Calculations on the gas-phase reaction Pt(dmap)2 + H2O → Pt(OH)(dmap) + Hdmap (dmap: 1-dimethylamino-2-propoxo) with transition-state theory on ωB97M(2)//PBE0-D3(BJ) (remark: not checked against measurements; the saddle lies below the separated products; the barrier from the reactants' complex may be much higher) yield a log10 of the rate per molecule in s⁻¹ under 100 Pa of the co-reactant (200 °C) of -11.6, a log10 of the rate per molecule in s⁻¹ under 100 Pa of the co-reactant (300 °C) of -7.8 and a log10 of the rate per molecule in s⁻¹ under 100 Pa of the co-reactant (400 °C) of -5.2. Calculations on a rearranged form of fluorinated rutile TiO2(110), with terminal F and bridging F, after replacing 3.5 O per nm² by 2 F each (1.15 nm² cell) with r2SCAN+rVV10 (remark: a rebuilt layer, which a real surface needn't reach; sensitive to the slab's thickness) yield a mean Bader charge before the modification (surface Ti bonded to 1 F of the added atoms) of 2.37 e, a mean Bader charge after the modification (surface Ti bonded to 1 F of the added atoms) of 2.39 e, a mean length of the intact back bonds to F, O before the modification (surface Ti bonded to 1 F of the added atoms) of 1.978 Å and a mean length of the intact back bonds to F, O after the modification (surface Ti bonded to 1 F of the added atoms) of 1.933 Å. Calculations on a Zn atom (bonded to 4 O; 3.73 Å from the defect) at an O vacancy holding one H (charge -1; as H on metal; the missing O was bonded to 1 In, 1 Ga and 2 Zn; nearest metals Ga at 1.2 Å, Ga at 1.7 Å, Ga at 2.8 Å, Zn at 3.0 Å and In at 3.3 Å) in amorphous InGaZnO4 (cooled at 3 K/ps) with LAK on r2SCAN geometries (remark: such values missed their lab check; a learned potential made the glass; it may ionize in a larger cell; metals trap two of the electrons, and in HSE06 such forms are almost never as stable as charge +1) yield a quadrupole coupling C_Q of ⁶⁷Zn of -21.9 MHz. Calculations on gaseous HfCl3 with ωB97X-D3(BJ) yield a dipole moment of 0.00 D. Calculations on YAu₂Si₂ (No. 139) with r2SCAN + Boltzmann transport (remark: this method missed its lab check) yield a phonon-limited resistivity at 373 K (along a) of 23.9 μΩ cm, a phonon-limited resistivity at 373 K (along c) of 22.4 μΩ cm and a phonon-limited resistivity at 373 K (averaged over directions) of 23.4 μΩ cm. With HSE06 on r2SCAN+rVV10 geometries, we obtain for Al substituting for Zr at the 180° domain wall on (010) in ferroelectric orthorhombic (Pca2_1) ZrO₂ (with the tetragonal pattern kept and the polar layers in register, charge -1, defect at (0, 0, 0) of the non-polar parent's cell, one defect per 54 Å² of wall) (remark: not checked against measurements; uncorrected for its images' field, which can attract the wall) a size of its energy difference between the two domains of 0.001 eV. With rev-vdW-DF2, we obtain for an ordered monolayer of the carboxylic acid C7H6O2 (R-COOH → RCOO* + ½ H2, R = phenyl) on bare Cu(111) (remark: this kind of calculation missed its lab check) a packing density with the lowest energy per molecule (out of 3.64, 4.55 and 5.21) of 4.55 molecules/nm². Calculations on an O atom (bonded to 1 In and 3 Zn; to 2 In and 2 Zn without the defect; 3.37 Å from the defect) at an O vacancy holding one H (charge -1; as H on metal; the missing O was bonded to 1 In and 2 Zn; nearest metals Zn at 1.8 Å, Zn at 2.0 Å, In at 2.2 Å, In at 3.2 Å and Zn at 3.3 Å) in In-Zn-O in the amorphous phase (In:Zn at. ratio 1:2) with LAK on r2SCAN geometries (remark: such values missed their lab check; a learned potential made the glass; it may ionize in a larger cell; metals trap two of the electrons, and in HSE06 such forms are almost never as stable as charge +1) yield a quadrupole coupling C_Q of ¹⁷O of -1.98 MHz. Calculations on TaNiGe (No. 62) (r2SCAN structure, axes b < a < c) with PBEsol + Boltzmann transport with a constant mean free path (remark: not checked against measurements) yield a transverse orbital magnetoresistance Δρ/ρ (averaged over three axes, with field times mean free path at 100 T nm) of 1.5 %, a transverse orbital magnetoresistance Δρ/ρ (averaged over three axes, with field times mean free path at 1000 T nm) of 37 %, a longitudinal orbital magnetoresistance Δρ/ρ (averaged over three axes, with field times mean free path at 100 T nm) of 0.84 % and a longitudinal orbital magnetoresistance Δρ/ρ (averaged over three axes, with field times mean free path at 1000 T nm) of 20 %. With scalar-relativistic r2SCAN, we obtain for an isolated pair of neutral P atoms (lowest electronic state found, relative to the separate atoms) (remark: not checked against measurements) an interaction energy (1.5 Å apart) of 0.484 eV, an interaction energy (1.6 Å apart) of -2.399 eV and an interaction energy (1.8 Å apart) of -4.719 eV. Calculations on polar Pca2₁ ZrO₂ containing Mg on 3.12% of cation sites together with compensating O-site vacancies on 1.56% of O sites ((111) film at 0% biaxial strain, one quasi-random Zr31MgO63 cell) with DFT-PBEsol (remark: not checked against measurements) yield a lattice constant a of 5.250 Å, a lattice constant b of 5.054 Å and a lattice constant c of 5.079 Å. Calculations on the isolated neutral H–Kr diatomic system (lowest electronic state found, classical scattering by the repulsive part of the potential, Kr striking H at rest, by laboratory energy) with scalar-relativistic r2SCAN (remark: not checked against measurements) yield a nuclear stopping cross section (at 8413 eV) of 201 eV Å², a nuclear stopping cross section (at 25240 eV) of 257 eV Å², a nuclear stopping cross section (at 84133 eV) of 289 eV Å² and a nuclear stopping cross section (at 252399 eV) of 275 eV Å². With RPBE + Boltzmann transport with electron-phonon scattering, we obtain for Li₂PdSb (No. 216) (remark: the same calculation in r2SCAN missed its lab check on Hall coefficients for a constant mean free path) an ordinary weak-field Hall coefficient at 295 K (negative if electron-like) of 2.44 ×10⁻¹⁰ m³/C and a phonon-limited Hall mobility at 295 K of 14 cm²/(V s). With r2SCAN with HSE06 band edges, we obtain for interstitial B in alpha-Si3N4 (P31c) (with the pure elements as reservoirs) (remark: a lower state may be missing; the guest may have taken a host atom's site; not checked against measurements) a formation energy with Fermi level in mid gap of 5.37 eV and a most stable charge with Fermi level in mid gap of 1 e. Calculations on gaseous InHF2 (name: difluorohydridoindium) with B2GP-PLYP-D3(BJ)//ωB97X-D3(BJ) (remark: not checked against measurements) yield a vertical ionization energy of 12.71 eV, an adiabatic ionization energy (the cation is rearranged) of 8.84 eV, a vertical electron affinity of 0.21 eV, an adiabatic electron affinity of 1.51 eV and an anion vertical detachment energy of 2.56 eV. Calculations on gaseous RuF (name: ruthenium monofluoride) with ωB97M-V//ωB97X-D3(BJ) yield a ground-state spin multiplicity of 4. Calculations on the Nᵢ defect in baddeleyite (zirconia) (charge 0, spin 1/2, about C1 symmetry, nucleus: Zr with 7 O at 2.10 to 2.32 Å and 1 N at 2.20 Å, 2.2 Å from the atom with the most spin) with hybrid DFT (HSE06) (remark: this charge is never the stable one; the isotropic part lacks core polarization) yield an axial ⁹¹Zr hyperfine coupling b (A∥ = a + 2b) of -0.85 MHz. With PBE0-D3(BJ)//ωB97X-D3(BJ), we obtain for the gas-phase dissociative electron attachment e⁻ + Zr(MeCp) → Zr⁻ + MeCp (remark: not checked against measurements; a ground state's spin is unsure; an atom's spin-orbit lowering may be too small) a thermochemical threshold energy at 0 K of 3.75 eV. Calculations on the Pdᵢ defect in wurtzite aluminum nitride (No. 186) (in the growth that favours it most, with chemical potentials relative to the elements of -0.13 eV for Pd) with r2SCAN with HSE06 band edges (remark: a lower state may be missing; not checked against measurements) yield a formation energy with Fermi level at valence band top (charge +1) of 5.19 eV, a formation energy with Fermi level at valence band top (charge 0) of 7.11 eV, a formation energy with Fermi level at valence band top (charge -1) of 12.79 eV, a formation energy with Fermi level at valence band top (charge -2) of 18.25 eV and a formation energy with Fermi level in mid gap of 7.11 eV. Calculations on the third transition state in the aqueous cleavage of the Ge-O bond of GeCl3-OGeH3 (a cluster model of GeO2) by H2O2 (keeping its O-O bond) (3 further explicit waters, etchant at 1 mol/L, associative path; at this point: H transfer) with B3LYP-D4/C-PCM yield a Ge-O distance (bond to the leaving group) of 1.921 Å and a magnitude of the imaginary frequency of 506 cm-1. With rev-vdW-DF2//r2SCAN+rVV10, we obtain for the etch step CH3F(g) → CH3 (on 1 Al and 2 Ni) + F (on 1 Al) (CH3F breaking its C-F bond) on clean NiAl(110) surface (0.92 nm² cell) (remark: not checked against measurements) an adsorption energy before reaction (negative if bound) of -0.24 eV and a reaction energy (from the separated reactants to the product) of -1.46 eV. With ωB97M-V/C-PCM//B3LYP-D4, we obtain for the breaking of the Si-C bond in a cluster model of SiC or SiCO, Si(OH)F₂-CH₂SiH₃, by H2O in the aqueous phase (3 further explicit waters, in pure water, associative path) (remark: this method missed its lab check; the change with temperature is unreliable) a log10 of the Eyring rate per bond in s⁻¹ (80 °C, in pure water) of -13.4 and a log10 of the Eyring rate per bond in s⁻¹ (160 °C, in pure water) of -10.1. Calculations on the band of the symmetric C-H stretch of CH3 bonded to O (one mode per cell) at the reacting site before the step OMe* + H* → MeOH (earlier: MeOH dissociates at a bond to H) on uncovered (0001) face of ruthenium (1.0 nm² cell) with DFT-PBEsol (remark: not checked against measurements) yield an infrared intensity (per cell, field normal to the surface) of 20 km/mol. Calculations on the aqueous reaction H3PO4 + SiF3(OS(O)2(OH)) → SiF3(OP(O)(OH)2) + H2SO4 (undissociated molecules at 1 mol/L in pure water, no explicit solvent) with ωB97M-V/C-PCM//B3LYP-D4 (remark: checked against only a few measurements) yield a Gibbs energy of reaction at 25 °C of -22.9 kJ/mol.